DFT results

Task: estimate the DFT (PBEsol) result for a (110)-oriented surface of beta-NiMn (thickness t = 10.1 Å).
Answer: work function φ 4.71 eV

Task: estimate the rev-vdW-DF2 result for a two-dimensional structure of PbSnSe$_{3}$ (P3m1, trigonal) (number of layers: 2) (remark: doubtful).
Answer: work function φ 5.86 eV

Task: estimate the DFT (PBE) result for a (100) slab of TaAl$_{3}$ (thickness ≈ 8 Å, Ni substituted for the outermost Al).
Answer: work function φ 4.45 eV

Q: What does DFT (PBEsol) give for a (001)-oriented surface of OsGa$_{3}$ (P4$_{2}$/mnm, tetragonal) (thickness t = 16.9 Å)?
A: The work function φ is 4.64 eV.

Task: estimate the DFT (PBEsol) result for a (001)-oriented surface of CrGeTe$_{2}$ (Pnnm, orthorhombic) (thickness t = 6.1 Å).
Answer: work function φ 4.51 eV

Q: What does r2SCAN meta-GGA give for a (100)-oriented surface of Cs$_{5}$Sr$_{2}$Sb$_{3}$ (I4/mmm, tetragonal) (thickness t = 8.8 Å)?
A: The work function φ is 2.09 eV.

Task: estimate the DFT (PBEsol) result for a (001)-oriented surface of PdSi (Pmmn, orthorhombic) (thickness t = 10.0 Å) (remark: doubtful).
Answer: work function φ 4.11 eV

Q: What does DFT (PBEsol) give for a (010)-oriented surface of HfPdSi (Pnma, orthorhombic) (thickness t = 7.7 Å)?
A: The work function φ is 4.43 eV.

Task: estimate the r2SCAN meta-GGA result for the (100) surface of Co3Al8 (C2/m) (12.1 Å film).
Answer: work function φ 4.10 eV

Task: estimate the DFT (PBE) result for a (11$\bar{2}$0)-oriented surface of CoNiCu (P3m1, trigonal) (thickness t = 6.2 Å).
Answer: work function φ 4.08 eV

In the lab, Li (Im-3m) shows a work function of 2.93 eV (polycrystal, field emission).
Q: What does BLYP give for a (110)-oriented surface of Li (Im$\bar{3}$m, cubic) (thickness t = 7.3 Å)?
A: The work function φ is 2.91 eV.

Task: estimate the DFT-LDA result for a (110)-oriented surface of L10 NiCu (thickness t = 7.0 Å).
Answer: work function φ 5.18 eV

Q: What does DFT-LDA give for a (100)-oriented surface of C54 TiGe$_{2}$ (thickness t = 5.0 Å)?
A: The work function φ is 4.26 eV.

In the lab, CrSi (P213) shows a work function of 3.47 eV (298 K).
Q: What does DFT (PBEsol) give for a (001)-oriented surface of CrSi (P2$_{1}$3, cubic) (thickness t = 9.1 Å) (remark: doubtful)?
A: The work function φ is 4.43 eV.

Q: What does DFT (PBE) give for the (100) surface of PdNiGeSi (Pmn21) (5.2 Å film)?
A: The work function φ is 4.28 eV.

Task: estimate the r²SCAN+D3(BJ) result for a two-dimensional structure of TiPtSe$_{2}$Te$_{2}$ (Pm, monoclinic) (number of layers: 2) (remark: doubtful).
Answer: work function φ 4.37 eV

Task: estimate the DFT-LDA result for a (111) film of In (about 10 Å thick).
Answer: work function φ 4.09 eV

Task: estimate the DFT (PBEsol) result for the (111) surface of RhAl3 (Pm-3m) (8.9 Å film).
Answer: work function φ 4.43 eV

Task: estimate the DFT (PBEsol) result for a (010)-oriented surface of VMnAlB$_{2}$ (Amm2, orthorhombic) (thickness t = 7.3 Å) (remark: doubtful).
Answer: work function φ 4.43 eV

In experiments on ZrN (Fm-3m), the work function is 3.9 eV.
Q: What does DFT (PBE) give for the (001) surface of rock-salt ZrN (Fm-3m) (6.9 Å film)?
A: The work function φ is 2.20 eV.

Measurements on the (110) surface of Cu (Fm-3m) find a work function of 4.5 eV (single crystal, (110) face, angle-resolved photoemission).
Task: estimate the DFT (PBE) result for a (110)-oriented surface of Cu (thickness t = 7.5 Å).
Answer: work function φ 4.24 eV

Q: What does DFT (PBE) give for a (010)-oriented surface of ordered Ba$_{0.5}$Sr$_{0.5}$Rh$_{2}$Ge$_{2}$ (C2/m, monoclinic) (thickness t = 8.4 Å)?
A: The work function φ is 3.79 eV.

Q: What does DFT (PBE) give for a (110)-oriented surface of CuSnAs$_{2}$ (I$\bar{4}$2d, tetragonal) (thickness t = 4.1 Å)?
A: The work function φ is 5.03 eV.

Experimentally, the (111) surface of Ni (Fm-3m) has a work function of 5.3 eV ((111) face).
Q: What does DFT (PBEsol) give for a (111)-oriented surface of Ni (thickness t = 10.0 Å)?
A: The work function φ is 5.23 eV.